amorphous In-Ga-Zn oxide (In:Ga:Zn = 3:2:1), In atom (with a share of the trapped electrons; neighbours O at 2.15, 2.23, 2.24, 2.26 and 2.61 Å; nearest metal In at 3.12 Å; 4.34 Å from the defect) at interstitial H (charge -1; as a hydroxyl; nearest metals Ga at 2.5 Å, In at 2.6 Å, Zn at 2.6 Å, Zn at 3.0 Å and In at 3.1 Å) by HSE06 on r2SCAN geometries (remark: such values missed their lab check, which had only other elements; a learned potential made the glass; it may ionize in a larger cell; metals trap two of the electrons, and in HSE06 such forms are almost never as stable as charge +1; includes a lasting rearrangement of the glass) => ¹¹⁵In quadrupole coupling C_Q (eQV_zz/h) 245 MHz, quadrupolar asymmetry parameter ηQ 0.64
amorphous In-Ga oxide (In:Ga = 3:1), In atom (bonded to 5 O; to 6 O without the defect; 3.42 Å from the defect) at an O vacancy (charge +2; the missing O was bonded to 2 In and 1 Ga; nearest metals In at 2.3 Å, Ga at 2.3 Å, In at 2.4 Å, Ga at 3.2 Å and In at 3.4 Å) by HSE06 on r2SCAN geometries (remark: such values missed their lab check, which had only other elements; a learned potential made the glass; includes a lasting rearrangement of the glass) => ¹¹⁵In quadrupole coupling C_Q (eQV_zz/h) -266 MHz
indium zinc oxide (amorphous, 2 In per 1 Zn), In atom (bonded to 5 O at 2.05 to 2.23 Å), no defects, quench #3 by HSE06 on r2SCAN geometries (remark: such values missed their lab check, which had only other elements; a learned potential made the glass) => ¹¹⁵In quadrupole coupling C_Q (eQV_zz/h) -237 MHz
indium gallium oxide (amorphous, 1 In per 2 Ga), In atom (bonded to 5 O at 2.01 to 2.26 Å), no defects, quench #4 by r2SCAN (remark: such values missed their lab check, which had only other elements; a learned potential made the glass) => ¹¹⁵In quadrupole coupling C_Q (eQV_zz/h) -282 MHz, quadrupolar asymmetry parameter ηQ 0.76
indium zinc oxide (amorphous, 1 In per 1 Zn), In atom (bonded to 6 O at 2.12 to 2.55 Å), no defects, quench #5 by HSE06 on r2SCAN geometries (remark: such values missed their lab check, which had only other elements; a learned potential made the glass) => ¹¹⁵In quadrupole coupling C_Q (eQV_zz/h) 103 MHz
indium zinc oxide (amorphous, 1 In per 3 Zn), In atom (bonded to 5 O; to 4 O without the defect; 2.82 Å from the defect) at two interstitial H from a split H2 (charge 0; as one H on metal and a hydroxyl; the metals nearest to either H are Zn at 1.6 Å, Zn at 1.7 Å, Zn at 2.5 Å, Zn at 2.5 Å and In at 2.7 Å) by r2SCAN (remark: such values missed their lab check, which had only other elements; a learned potential made the glass; includes a lasting rearrangement of the glass) => ¹¹⁵In quadrupole coupling C_Q (eQV_zz/h) -142 MHz, quadrupolar asymmetry parameter ηQ 0.24
a-In₂O₃, In atom (bonded to 5 O; 3.51 Å from the defect) at interstitial H (charge -1; as H on metal; nearest metals In at 1.9 Å, In at 2.1 Å, In at 2.9 Å, In at 3.3 Å and In at 3.4 Å) by HSE06 on r2SCAN geometries (remark: such values missed their lab check, which had only other elements; a learned potential made the glass; usually not the lowest form at this charge; the sign means little, as η is near 1) => ¹¹⁵In quadrupole coupling C_Q (eQV_zz/h) 151 MHz
amorphous 3:1:1 indium-gallium-zinc oxide, In atom (bonded to 5 O; 2.71 Å from the defect) at interstitial H (charge -1; as H on metal; nearest metals Zn at 1.6 Å, In at 2.0 Å, In at 2.7 Å, Ga at 3.1 Å and In at 3.4 Å) by r2SCAN (remark: such values missed their lab check, which had only other elements; a learned potential made the glass; usually not the lowest form at this charge) => ¹¹⁵In quadrupole coupling C_Q (eQV_zz/h) 285 MHz, quadrupolar asymmetry parameter ηQ 0.74
amorphous 1:1:2 indium-gallium-zinc oxide, In atom (bonded to 4 O; to 5 O without the defect; 2.22 Å from the defect) at an O vacancy (charge 0; the missing O was bonded to 2 In and 1 Ga; nearest metals Ga at 1.5 Å, In at 1.7 Å, In at 2.2 Å, Ga at 3.3 Å and Ga at 3.5 Å) by r2SCAN (remark: such values missed their lab check, which had only other elements; a learned potential made the glass) => ¹¹⁵In quadrupole coupling C_Q (eQV_zz/h) 247 MHz, quadrupolar asymmetry parameter ηQ 0.15
indium gallium oxide (amorphous, 1 In per 1 Ga), In atom (bonded to 5 O; 3.39 Å from the defect) at an O vacancy holding one H (charge +1; as H on metal; the missing O was bonded to 1 In and 2 Ga; nearest metals Ga at 1.6 Å, In at 2.2 Å, Ga at 2.8 Å, In at 3.4 Å and Ga at 3.6 Å) by r2SCAN (remark: such values missed their lab check, which had only other elements; a learned potential made the glass; includes a lasting rearrangement of the glass) => ¹¹⁵In quadrupole coupling C_Q (eQV_zz/h) 234 MHz, quadrupolar asymmetry parameter ηQ 0.54
indium zinc oxide (amorphous, 1 In per 2 Zn), In atom (bonded to 5 O at 2.02 to 2.27 Å), no defects, quench #7 by HSE06 on r2SCAN geometries (remark: such values missed their lab check, which had only other elements; a learned potential made the glass) => ¹¹⁵In quadrupole coupling C_Q (eQV_zz/h) 113 MHz
amorphous In-Ga-Zn oxide (In:Ga:Zn = 4:1:1), In atom (bonded to 6 O; 3.90 Å from the defect) at an O vacancy (charge 0; the missing O was bonded to 2 In and 1 Ga; nearest metals In at 1.3 Å, In at 1.9 Å, Ga at 2.6 Å, Zn at 3.1 Å and In at 3.9 Å) by HSE06 on r2SCAN geometries (remark: such values missed their lab check, which had only other elements; a learned potential made the glass) => ¹¹⁵In quadrupole coupling C_Q (eQV_zz/h) 210 MHz
amorphous In-Ga-Zn oxide (In:Ga:Zn = 2:3:1), In atom (bonded to 5 O; 3.95 Å from the defect) at an O vacancy holding one H (charge +1; as H on metal; the missing O was bonded to 1 In and 2 Ga; nearest metals Ga at 1.8 Å, In at 2.2 Å, Ga at 2.5 Å, Ga at 3.4 Å and Ga at 3.8 Å) by LAK on r2SCAN geometries (remark: such values missed their lab check, which had only other elements; a learned potential made the glass) => ¹¹⁵In quadrupole coupling C_Q (eQV_zz/h) -305 MHz
indium gallium oxide (amorphous, 2 In per 1 Ga), In atom (bonded to 6 O at 2.10 to 2.30 Å), no defects, quench #8 by r2SCAN (remark: such values missed their lab check, which had only other elements; a learned potential made the glass) => ¹¹⁵In quadrupole coupling C_Q (eQV_zz/h) 232 MHz, quadrupolar asymmetry parameter ηQ 0.75
indium gallium oxide (amorphous, 1 In per 5 Ga), In atom (with a share of the trapped electrons; neighbours O at 2.07, 2.18, 2.23 and 2.50 Å; nearest metal Ga at 2.60 Å; 3.67 Å from the defect) at interstitial H (charge -1; as a hydroxyl; nearest metals Ga at 2.6 Å, In at 2.7 Å, Ga at 2.8 Å, Ga at 2.9 Å and Ga at 3.2 Å) by HSE06 on r2SCAN geometries (remark: such values missed their lab check, which had only other elements; a learned potential made the glass; metals trap two of the electrons, and in HSE06 such forms are almost never as stable as charge +1; includes a lasting rearrangement of the glass) => ¹¹⁵In quadrupole coupling C_Q (eQV_zz/h) -428 MHz, quadrupolar asymmetry parameter ηQ 0.20
amorphous 2:1:3 indium-gallium-zinc oxide, In atom (bonded to 6 O; 2.18 Å from the defect) at an O vacancy with one H 3.7 Å away (charge +1; as H on metal; the missing O was bonded to 3 In and 2 Zn; the metals nearest to the vacant site are Zn at 2.2 Å, In at 2.2 Å, In at 2.3 Å, In at 2.5 Å and Zn at 2.5 Å) by LAK on r2SCAN geometries (remark: such values missed their lab check, which had only other elements; a learned potential made the glass) => ¹¹⁵In quadrupole coupling C_Q (eQV_zz/h) 137 MHz